First-principles data

formula	space group	case	functional	distance between H and its nearest neighbor O in the +1 charge state [Å]	distance between H and its nearest neighbor Zr in the -1 charge state [Å]
monoclinic ZrO2	P21/c	H interstitial	HSE06	0.98	1.98